DFT results

1. gas-phase reaction Y(OiPr)3 + H2O → Y(OH)(OiPr)2 + iPrOH: ωB97M-V//PBE0-D3(BJ) (remark: not checked against measurements) reaction enthalpy at 298 K 5.1 kJ/mol, Gibbs energy of reaction at 298 K and 1 bar -2 kJ/mol, Gibbs energy of reaction at 500 K and 1 bar -8 kJ/mol, Gibbs energy of reaction at 700 K and 1 bar -16 kJ/mol
2. gas-phase silylation Ir(EtCp)(cod) + SiH4 → Ir(SiH3)(cod) + EtCpH, EtCpH: 1-ethylcyclopentadiene, cod: 1,5-cyclooctadiene: PW6B95-D3(BJ)//ωB97X-D3(BJ) (remark: not checked against measurements) reaction enthalpy at 298 K 201.3 kJ/mol
3. the gas-phase reaction WO2Cl2 → WOCl2 + O: RPBE//PBE0-D3(BJ) (remark: not checked against measurements; a ground state's spin is unsure) reaction enthalpy at 298 K 692.2 kJ/mol
4. the gas-phase protolysis Ti(CH3)Cl3 + HCl → TiCl4 + CH4: ωB97M-V//ωB97X-D3(BJ) (remark: this method missed its lab check on transition metals' reaction enthalpies) reaction enthalpy at 298 K -147.7 kJ/mol, Gibbs energy of reaction at 100 °C and 1 bar -139.2 kJ/mol, Gibbs energy of reaction at 200 °C and 1 bar -136.5 kJ/mol, Gibbs energy of reaction at 300 °C and 1 bar -133.5 kJ/mol, Gibbs energy of reaction at 400 °C and 1 bar -130.3 kJ/mol
5. gas-phase reaction Mg(NEt2)2 + H2O → Mg(NEt2)(OH) + HNEt2: CCSD(T)//PBE0-D3(BJ) (remark: not checked against measurements) reaction enthalpy at 298 K -53.6 kJ/mol
6. gas-phase reaction GaH3 → GaH + H2: CCSD(T)//PBE0-D3(BJ) (remark: not checked against measurements) reaction enthalpy at 298 K 64.3 kJ/mol
7. gas-phase reaction SiI3N(C(CH3)(NCH(CH3)2))(CH(CH3)2) → SiI3NHCH(CH3)2 + CH3CH(CH3)NCCH2: r²SCAN+rVV10//PBE0-D3(BJ) (remark: not checked against measurements) reaction enthalpy at 298 K 143.3 kJ/mol
8. gas-phase reaction Sn(tBu)(NMe2)3 + H2O → Sn(tBu)(NMe2)2(OH) + HNMe2: CCSD(T)//PBE0-D3(BJ) (remark: not checked against measurements) reaction enthalpy at 298 K -27.5 kJ/mol
9. gas-phase reaction Al(CH3)2Cp → Al(cyclo[CCHCHCHCH])(CH3) + CH4: optB88-vdW//PBE0-D3(BJ) (remark: not checked against measurements) reaction enthalpy at 298 K 198.6 kJ/mol
10. the gas-phase reaction MoO2Br2 + Si(OSiH3)3 → MoO2Br + SiBr(OSiH3)3, second reactant: a molecular model of an E′ centre, which is a threefold Si with an unpaired electron; surface modeled: silica: r²SCAN-D4//ωB97X-D3(BJ) (remark: not checked against measurements; the pair has a much lower bound form, so the molecule may stay on the site instead) reaction enthalpy at 298 K -46.6 kJ/mol
11. vapor-phase conversion of Ti(CH₃)Cl₃ and Si₂H₆ into TiHCl₃ and CH₃SiH₂SiH₃ by exchange of ligands: ωB97M-V//ωB97X-D3(BJ) (remark: not checked against measurements) reaction enthalpy at 298 K 18.5 kJ/mol, Gibbs energy of reaction at 100 °C and 1 bar 13.1 kJ/mol, Gibbs energy of reaction at 200 °C and 1 bar 11.9 kJ/mol, Gibbs energy of reaction at 300 °C and 1 bar 10.8 kJ/mol, Gibbs energy of reaction at 400 °C and 1 bar 9.8 kJ/mol
12. gas-phase reaction SiMe(OMe)3 + H2O → Si(OH)(OMe)3 + CH4: r²SCAN-D4//PBE0-D3(BJ) reaction enthalpy at 298 K -114.2 kJ/mol
13. the gas-phase reaction SeH(SMe) → Se + MeSH: CCSD(T)//PBE0-D3(BJ) (remark: not checked against measurements) reaction enthalpy at 298 K 178.0 kJ/mol
14. the gas-phase reaction Ru(EtCp)2 + Si(NH2)4 → Ru(NHSi(NH2)3)(EtCp) + EtCpH, second reactant: a molecular model of an amino group; surface modeled: silicon nitride; EtCpH: 1-ethylcyclopentadiene: PBE0-D3(BJ)//ωB97X-D3(BJ) (remark: not checked against measurements; the new group bends back onto the metal, which a surface may not allow) reaction enthalpy at 298 K 205.5 kJ/mol
15. gas-phase reaction Zr(MeCp)2Me(OMe) + HF → Zr(MeCp)MeF(OMe) + MeCpH: ωB97M-V//PBE0-D3(BJ) (remark: not checked against measurements) reaction enthalpy at 298 K -29.2 kJ/mol, Gibbs energy of reaction at 298 K and 1 bar -50 kJ/mol, Gibbs energy of reaction at 500 K and 1 bar -63 kJ/mol, Gibbs energy of reaction at 700 K and 1 bar -76 kJ/mol
16. the gas-phase reaction La(NEtMe)3 → LaH(NEtMe)2 + MeN=CHMe: CCSD(T)//PBE0-D3(BJ) (remark: not checked against measurements) reaction enthalpy at 298 K 172.3 kJ/mol
17. exchange of ligands between MoOCl₄(g) and SiH₃N(CH₃)₂(g) producing MoO(N(CH₃)₂)Cl₃(g) and SiH₃Cl(g): CCSD(T)//ωB97X-D3(BJ) (remark: not checked against measurements) reaction enthalpy at 298 K -101.0 kJ/mol
18. gas-phase reaction ZrCp2Cl2 + NH3 → ZrCpCl2(NH2) + CpH: r²SCAN-D4//PBE0-D3(BJ) (remark: not checked against measurements) reaction enthalpy at 298 K 76.9 kJ/mol
19. gas-phase reaction MoO2(iPr-amd)2 + H2 → MoO2H(iPr-amd) + HiPr-amd, iPr-amd: N,N'-diisopropylacetamidinato: r²SCAN-D4//PBE0-D3(BJ) (remark: not checked against measurements) reaction enthalpy at 298 K 79.6 kJ/mol
20. the gas-phase protolysis Ir(C2H4)2Cp + N2H4 → Ir(NH2NH)(C2H4)2 + CpH: ωB97M-V//ωB97X-D3(BJ) (remark: this method missed its lab check on transition metals' reaction enthalpies) reaction enthalpy at 298 K 138.4 kJ/mol, Gibbs energy of reaction at 100 °C and 1 bar 135.1 kJ/mol, Gibbs energy of reaction at 200 °C and 1 bar 133.7 kJ/mol, Gibbs energy of reaction at 300 °C and 1 bar 132.3 kJ/mol, Gibbs energy of reaction at 400 °C and 1 bar 130.8 kJ/mol
21. the gas-phase reaction Ru(PhEt)(chd) → Ru(PhEt) + chd, PhEt: ethylbenzene, chd: 1,3-cyclohexadiene: r²SCAN+rVV10//PBE0-D3(BJ) (remark: not checked against measurements) reaction enthalpy at 298 K 369.9 kJ/mol
22. vapor-phase conversion of MoO₂F₂ and SiH₂Cl₂ into MoH(O)₂F and SiHCl₂F by exchange of ligands: PBE0-D3(BJ)//ωB97X-D3(BJ) (remark: not checked against measurements) reaction enthalpy at 298 K -13.0 kJ/mol
23. the gas-phase silylation MoO2(acac)2 + SiH4 → MoO2(SiH3)(acac) + Hacac, Hacac: acetylacetone (enol), acac: acetylacetonate: ωB97M-V//ωB97X-D3(BJ) (remark: not checked against measurements; a species has a lower, rearranged form) reaction enthalpy at 298 K 98.3 kJ/mol, Gibbs energy of reaction at 100 °C and 1 bar 74.9 kJ/mol, Gibbs energy of reaction at 200 °C and 1 bar 68.2 kJ/mol, Gibbs energy of reaction at 300 °C and 1 bar 61.5 kJ/mol, Gibbs energy of reaction at 400 °C and 1 bar 54.8 kJ/mol
24. vapor-phase conversion of TaI₅ and Al(CH₃)₃ into Ta(CH₃)I₄ and Al(CH₃)₂I by exchange of ligands: PW6B95-D3(BJ)//ωB97X-D3(BJ) (remark: not checked against measurements) reaction enthalpy at 298 K -25.7 kJ/mol